Calculated properties

* Al₇BN₈ in Cm, K-for-Al substitution, ordered alloy, Wyckoff 4b, NN: 4 N, d_avg = 1.90 Å, growth limit of lowest defect formation energy, Δμ(K) = 0 eV, Δμ(Al) = -2.23 eV vs. elements: r²SCAN with HSE06 band edges (remark: a lower state may be missing; the host itself is unstable; the chemical potentials are unsure; not converged with the cell's size; not checked against measurements) formation energy in the -2 charge state with the Fermi level at the valence band maximum 10.02 eV, formation energy (E_F = E_g/2) 4.94 eV
* reaction Al(CH3)2(Cp)* → Al(CH3)2* + (Cp)* on Al/Cu-terminated η2-CuAl(001) (axes b < c < a): harmonic transition-state theory on rev-vdW-DF2 (remark: this method missed its lab check on barriers) base-10 logarithm of the forward reaction rate constant in s⁻¹ at 200 °C 10.9, base-10 logarithm of the forward reaction rate constant in s⁻¹ at 300 °C 11.0, base-10 logarithm of the forward reaction rate constant in s⁻¹ at 400 °C 11.0, log10 of the reverse rate constant in s⁻¹ at 300 °C, per site at unit coverages 8.4, log10 γ at 300 °C, γ = reaction probability per gas-surface collision 0.0
* elementary step CH₂NH* → CHNH* + H* at the Al/Ru-terminated (110) surface of RuAl: rev-vdW-DF2 TS C···H distance (bond cleavage) 1.44 Å, ν‡ (magnitude of the imaginary frequency, fixed slab) 635 cm^-1, Q_ads^TS (Bader, net) -0.80 e, ZPE correction to the forward barrier -0.08 eV
* Si in P6₃/mmc, hexagonal-diamond structure, in tension along [10-10], other stresses relaxed: DFT-PBEsol true stress in tension at 15% strain 17.8 GPa, true stress in tension at 17.5% strain 18.4 GPa, true stress in tension at 20% strain 18.5 GPa, true stress in tension at 22.5% strain 18.3 GPa
* 4H-SiC in P63mc, Si on C's site next to a vacancy of C, 4H polytype, charge -1, C1 symmetry, local vibrational mode: the highest of 2, mainly a stretch of Si-Si, in a phonon gap: HSE06 at r²SCAN's lattice (remark: its lab check passed, but had no case like this) ω_harm 660 cm^-1
* Se_S in free-standing puckered monolayer SnS: DFT-HSE06 (remark: the defect holds the carrier little better than the perfect sheet does; one charge is never the lowest in HSE06 (negative U); such values missed their lab check) trap level E_t − E_v (+/0) -0.09 eV, trap depth E_c − E_t (+/0) 2.33 eV, (+1/0) charge transition level relative to the vacuum level -5.30 eV
* anatase-phase TiO₂ in which 1 Y and 1 Sb replace Ti atoms in a cell of 16 formula units, stress-free C2 structure, lowest-energy arrangement identified: r²SCAN+rVV10 (remark: not checked against measurements) maximum O displacement from the ideal position 0.25 Å
* gas-phase ion-pair formation e⁻ + Ru(NMe2) → Ru⁻ + NMe2⁺ (rearranged) + e⁻: r²SCAN-D4//ωB97X-D3(BJ) (remark: not checked against measurements; an atom's spin-orbit lowering may be too small) E_th (thermochemical, 0 K) 7.45 eV
* w-AlN, Be-for-Al substitution adjacent to an Y-for-Al substitution, charge 0, spin 1/2, about C1 symmetry, nucleus: Al with 4 N at 1.85 to 1.92 Å, 1.92 Å from the atom with the most spin: DFT-HSE06 (remark: the isotropic part lacks core polarization) smallest-magnitude principal component of A(²⁷Al) -22.2 MHz, principal ²⁷Al hyperfine coupling of second-largest magnitude -23.7 MHz, largest-magnitude principal component of A(²⁷Al) -24.2 MHz
* cleavage of SiH₂Cl₂* into SiH₂Cl* + Cl* on a CoSi₂(111) slab terminated by Si and pre-covered by 1.3 diisopropylacetamidinate per nm², 1.49 nm² cell, iPr-amd: N,N'-diisopropylacetamidinate: harmonic transition-state theory on rev-vdW-DF2 (remark: this method missed its lab check on clean surfaces' barriers) base-10 logarithm of the forward reaction rate constant in s⁻¹ at 200 °C 2.3, base-10 logarithm of the forward reaction rate constant in s⁻¹ at 300 °C 4.0, base-10 logarithm of the forward reaction rate constant in s⁻¹ at 400 °C 5.1, log10 of the reverse rate constant in s⁻¹ at 300 °C, per site at unit coverages -2.9, log10(reaction probability per collision from the gas) at 300 °C, site blocking by the layer ignored -8.9
* a-InGaZnO (In:Ga:Zn = 1:1:2), H on metal at an O vacancy holding two H (charge 0): LAK on r²SCAN geometries (remark: such values missed their lab check, which had only other elements; a learned potential made the glass; some sites include a lasting rearrangement of the glass) ²H quadrupole coupling e²qQ/h (C_Q), average magnitude over 16 sites 0.067 MHz, min abs(C_Q) for ²H over 16 sites 0.053 MHz, upper end of the range of ²H C_Q magnitudes at 16 sites 0.090 MHz, 1σ spread in the magnitude of C_Q(²H) across 16 sites 0.011 MHz
* pristine Co(0001), O atom (bonded to H and C) of intact adsorbed EtCOOH, areal coverage of 1.19 per square nanometer: r²SCAN ΔSCF on r²SCAN+rVV10 geometries (remark: not checked against measurements) core-level O 1s binding-energy shift (relative to O bonded to H and C in gaseous EtCOOH, after adding the adsorbate-free surface's work function) -1.41 eV, initial-state part of the O 1s shift (relative to O bonded to H and C in gaseous EtCOOH, after adding the adsorbate-free surface's work function) 1.84 eV, final-state (screening) part of the O 1s shift (relative to O bonded to H and C in gaseous EtCOOH, after adding the adsorbate-free surface's work function) -3.25 eV
* wurtzite GaN in P63mc, S on N's site next to a vacancy of N, charge +1, C1 symmetry, local vibrational mode: the highest of 3, in a phonon gap: PBEsol at r²SCAN's lattice (remark: its lab check passed, but had no case like this) ω_harm 387 cm^-1
* a-InGaZnO (In:Ga:Zn = 1:2:1), O atom (of a hydroxyl; neighbours In at 2.16 Å (which has 5 O), In at 2.24 Å (5 O), In at 2.65 Å (5 O); H at 0.974 Å; 0.97 Å from the defect) at an O vacancy holding two H (charge +2; as one H on metal and a hydroxyl; the missing O was bonded to 2 In, 1 Ga and 1 Zn; nearest metals Zn at 2.0 Å, In at 2.2 Å, In at 2.3 Å, Ga at 2.5 Å and In at 3.4 Å): HSE06 on r²SCAN geometries (remark: such values missed their lab check; a learned potential made the glass) NQCC C_Q for ¹⁷O -5.97 MHz, asymmetry parameter of the nuclear quadrupole interaction 0.82
* Mo(CO)₆/h-BN (freestanding monolayer), molecular adsorption, coverage 0.74 nm⁻²: r²SCAN+rVV10 minimum nonbonded O(ads)···B(surf) distance 3.22 Å
* Al,F-codoped monoclinic Hf₀.₅Zr₀.₅O₂ (P21/c) with Al on 6.25% of cation sites and F on 3.12% of anion sites, fully relaxed Hf₁₅Zr₁₅Al₂O₆₂F₂ supercell, one special quasi-random structure: DFT (LDA) (remark: not checked against measurements) energy referenced to the polar Pca21 structure -43.6 meV per formula unit